ωB97M-V//ωB97X-D3(BJ) gives the gas-phase dissociation ZrPh(OMe)3⁻ → Zr(OMe)3⁻ + Ph (remark: not checked against measurements; the ion is at best metastable) a dissociation energy at 0 K of 3.14 eV.
ωB97M-V//ωB97X-D3(BJ) predicts that the gas-phase dissociation La(OH)(OiPr)2⁻ → La(OH)(OiPr)⁻ + OiPr (remark: not checked against measurements) has a dissociation energy at 0 K of 4.46 eV.
ωB97M-V//ωB97X-D3(BJ) predicts that the gas-phase dissociation CoCp(C4H6)⁺ → CoCp + 1,3-C4H6⁺ (ligand: butadiene) (remark: not checked against measurements; the double hybrid and the other functionals disagree) has a dissociation energy at 0 K of 4.50 eV.
ωB97M-V//ωB97X-D3(BJ) gives the gas-phase dissociation Si(GeH3)(NMe2)3⁺ → Si(NMe2)3 + GeH3⁺ (remark: not checked against measurements) a dissociation energy at 0 K of 3.73 eV.